First-principles data

crystal; symmetry; system; theory; remark; result
As-doped 3C-SiC (F-43m) with 3.12% of the C sites substituted (1.5×10²¹ cm⁻³); -; neutral dopants in a periodic supercell, undoped r2SCAN lattice parameters, without SOC; TASK on r2SCAN geometries; the same calculation in HSE06 missed its lab check; "optical effective mass of electrons m*_opt 0.344 m₀; bare free-carrier plasmon energy 2.46 eV"
alpha-quartz O2Si; P3221, No. 154; Ge–O complex (Ge_Si–O_i), charge 0, atom: Ge with 4 O at 1.73 to 1.77 Å, part of the defect; PBEsol ΔSCF on r2SCAN geometries; such values missed their lab check; ΔEB(Ge 2p) relative to Ge_Si (q = 0) -0.06 eV
a-Al2O3 (7.2 OH/nm²); -; reaction O-H* + Ru(EtCp)(dmpd) → O-Ru(dmpd)* + EtCpH (Ru(EtCp)(dmpd) = (2,4-dimethylpentadienyl)(ethylcyclopentadienyl)ruthenium), in-plane cell area 1.11 nm², pressure of the gas 10 Pa; transition-state theory on rev-vdW-DF2//r2SCAN+rVV10; "this method missed its lab check on sticking probabilities; crowded by its periodic images; one patch of a glass that a learned potential made; the slab has a lower form; with estimated vibrations"; "log10 of the site-normalized net reaction rate in s⁻¹ at 150 °C, with competing channels neglected -17.2; log10 of the site-normalized net reaction rate in s⁻¹ at 250 °C, with competing channels neglected -13.9; log10 of the site-normalized net reaction rate in s⁻¹ at 350 °C, with competing channels neglected -11.6; log10 of the site-normalized net reaction rate in s⁻¹ at 450 °C, with competing channels neglected -10.0"
free pair of neutral sulfur and copper atoms; -; lowest electronic state found, classical scattering, repulsive part of the potential, vs. center-of-mass energy; scalar-relativistic ωB97M-V; not checked against measurements; "diffusion cross-section Q⁽¹⁾ at E = 100 eV 2.92 Å²; diffusion cross-section Q⁽¹⁾ at E = 300 eV 1.77 Å²; diffusion cross-section Q⁽¹⁾ at E = 1000 eV 0.939 Å²; diffusion cross-section Q⁽¹⁾ at E = 3000 eV 0.443 Å²"